crystal & symmetry & case & method & remark & result & observed \\
\hline
Ni2ZrAl & Fm-3m & r2SCAN structure & PBEsol & the lattice has imaginary phonons at 295 K in one or more functionals & G/A (ballistic) across (001) 0.709 ×10¹⁵ S/m²; G/A (ballistic) across (110) 0.789 ×10¹⁵ S/m²; G/A (ballistic) across (111) 0.857 ×10¹⁵ S/m² & - \\
aqueous conversion of [Hf(HO2)(O2)(OH)3(H2O)]²⁻ (distorted pentagonal bipyramidal, singlet, ligand bound by 3 O, protonated at O) to [Hf(HO2)(O2)(OH)3]²⁻ (trigonal prismatic, singlet, ligand bound by 3 O, protonated at O) & - & balanced by liquid water; ligand, in any protonation state: peroxide & LC-ωPBE-D3(BJ)/SMD//B3LYP-D4 with no outer waters & not checked against measurements & standard-state Gibbs free energy change (25 °C) -9.1 kJ mol⁻¹ & - \\
SiOCH, modeled as methylated amorphous SiO$_2$ with 2.8 Si-CH$_3$ and 1.4 OH per nm² & - & dimethylbis(methylcyclopentadienyl)hafnium adsorbed, cell footprint 1.45 nm², gas pressure set to 10 Pa & transition-state theory on rev-vdW-DF2//r2SCAN+rVV10 & not checked against measurements; one patch of a glass that a learned potential made; the slab may have a lower form & log10(θ) at adsorption-desorption equilibrium for the intact molecule, 250 °C, reactions ignored -7.6 & - \\
the reaction CH3OH* → CH3O* + H* on Si-terminated Mo3Si(110) & - & - & optB88-vdW//rev-vdW-DF2 & the same calculation in rev-vdW-DF2 missed its lab check & E$_a$ from the adsorbed reactant 0.83 eV; apparent activation energy relative to the gas-phase reactant 0.05 eV & - \\
bare (100) face of TiN & - & reaction [C6H6N]* + RuCp2 → C5H5* + [C6H6N]Ru(C5H5) (RuCp2 = bis(cyclopentadienyl)ruthenium) at a full inhibitor layer of aniline (bound by aniline → C6H6N* + ½ H2; 4.5 per nm²), in-plane cell area 1.78 nm² & rev-vdW-DF2//r2SCAN+rVV10 & not checked against measurements; from a constrained structure, not a true saddle & ΔE$_{TS}$ (vs. separated reactants) 4.63 eV & - \\
single Cl dopant replacing a host atom 4.0 Å under the Rh(110) surface & - & - & rev-vdW-DF2 & - & height of Cl relative to the top atomic plane of the clean surface -4.38 Å; off-centre displacement of the chlorine atom 0.43 Å; minimum Cl–Rh interatomic distance 2.33 Å; net charge on chlorine (Bader partitioning) -0.33 e; largest host-lattice atomic displacement u$_{max}$ 0.08 Å & - \\
one Pb atom on free-standing monolayer 1H-MoSe2 with a vacancy of one Mo and all its six Se neighbours & - & where it lands, in a periodic sheet of 74 atoms & r2SCAN+rVV10 & - & HOMO level, with the atom-side vacuum level as zero -5.47 eV; lowest unoccupied level relative to vacuum on the atom side -5.03 eV & - \\
CH$_2$CHCHC/IrAl(110) with mixed Al/Ir termination & - & - & rev-vdW-DF2 & - & d(C_ads–Ir_surf), shortest 2.04 Å; d(C_ads–Al_surf), shortest 2.08 Å; max. C-C bond length (adsorbate) 1.50 Å; longest C-H bond length in the adsorbate 1.10 Å & - \\
Cl occupying Si sites at the coincidence-lattice interface of tetragonal MoSi$_2$(110) against Ti-terminated TiN(111) & - & one solute atom per 0.71 nm², with TiN strained 0.9% and 0.6% to fit a 4:9 surface-cell match at 0.1° rotation & r2SCAN & not checked against measurements; an idealized interface, with no sites tried inside the TiN & impurity segregation energy at the most favourable site with respect to a substitutional lattice site in bulk MoSi$_2$ (negative = exothermic) -1.66 eV & - \\
W & Pm-3n & - & r2SCAN & - & lattice parameter along the a axis 5.061 Å & a = 5.048 Å (A15, 293 K) \\
H:Si(001)-2×1 & - & reaction GeCl2(g) + H* → GeHCl2* (insertion in a surface bond) at a surface Ge atom next to Ge, A$_{cell}$ = 2.36 nm² & RPBE//r2SCAN+rVV10 & not checked against measurements & ΔE$_{ads}$ of the pre-reaction complex (negative when bound) 0.28 eV; relative energy of the product (non-interacting reactants taken as zero) -0.32 eV & - \\
amorphous In-Ga-Zn oxide (In:Ga:Zn = 5:1:6) & - & O atom (neighbours Zn at 1.91 Å (which has 4 O), Zn at 1.98 Å (4 O), In at 2.10 Å (4 O); 1.74 Å from the defect) at an O vacancy (charge +2; the missing O was bonded to 2 In and 2 Zn; nearest metals In at 2.2 Å, Zn at 2.2 Å, Zn at 2.2 Å, In at 2.3 Å and Zn at 3.6 Å), 1 eV broadening, energy scale calibrated to ZnO's measured peak & r2SCAN with a full core hole & such values missed their lab check; a learned potential made the glass; includes a lasting rearrangement of the glass & oxygen K-edge photoabsorption onset (defined by σ reaching 0.25 Mb) 531.32 eV; O K-edge absorption centroid position in the 528–548 eV window 538.37 eV; O K-edge XANES peak energy (peak 1 of 4) 533.1 eV; energy of the 2nd of 4 peaks in the O K-edge XANES 539.8 eV; energy of the 3rd of 4 peaks in the O K-edge XAS spectrum 541.7 eV; 4th peak energy in O K-XANES (of 4 peaks) 544.6 eV & - \\
otherwise clean Si(001)-2×1, strained by −1.5% in its plane & - & reaction Cl* + H* → HCl(g) (recombinative desorption) at the two atoms of one dimer (Si-Cl and Si-H), 2.29 nm² cell & HSE06-D3(BJ)//r2SCAN+rVV10 & not checked against measurements & ΔE$_{rxn}$ (separated products) 2.82 eV & - \\
the gas-phase dissociative ionization e⁻ + CuF → Cu⁺ + F + 2 e⁻ & - & - & CCSD(T)//ωB97X-D3(BJ) & not checked against measurements & thermochemical threshold at 0 K 11.99 eV & - \\
dissociation of adsorbed SiClF into adsorbed SiCl and adsorbed F on the Ru/Si-terminated (110) surface of CsCl-type RuSi & - & - & harmonic transition-state theory on optB88-vdW//rev-vdW-DF2 & the same calculation in rev-vdW-DF2 missed its lab check on barriers & base-10 logarithm of the forward reaction rate constant in s⁻¹ at 200 °C 5.1; base-10 logarithm of the forward reaction rate constant in s⁻¹ at 300 °C 6.4; base-10 logarithm of the forward reaction rate constant in s⁻¹ at 400 °C 7.3; log10 k$_b$ (s⁻¹ per site, unit coverages) at 300 °C 11.7 & - \\
amorphous ternary oxide containing indium and gallium in a mole ratio of 1 to 1 & - & O atom (bonded to 4 In; 2.64 Å from the defect) at interstitial H (charge -1; as a hydroxyl; nearest metals In at 2.4 Å, In at 2.5 Å, Ga at 2.8 Å, In at 2.9 Å and In at 3.0 Å) & r2SCAN & not checked against measurements; a learned potential made the glass; it may ionize in a larger cell; metals trap two of the electrons, and in HSE06 such forms are almost never as stable as charge +1; includes a lasting rearrangement of the glass; without the cell's charged background, about 0.2 eV higher per unit of positive charge; with the core hole its sign may differ & O 1s binding energy shift in the initial-state approximation, relative to the O mean in the pristine film 0.03 eV; defect-induced initial-state shift in the O 1s binding energy of the same atom -0.14 eV & - \\